Ca$_{2}$Ru$_{3}$CoGe$_{4}$ (P-4m2), $\mathrm{Co_{Ru}}^{0}$ defect (site 2 of 3), 30-atom supercell, referenced to the pure elements by MACE-MPA-0 (machine-learned potential) -> defect formation energy -0.01 eV
(010)-oriented AuGaSe$_{2}$ surface (Pna2$_{1}$), d$_{slab}$ = 8.5 Å by HSE -> ionization energy 6.10 eV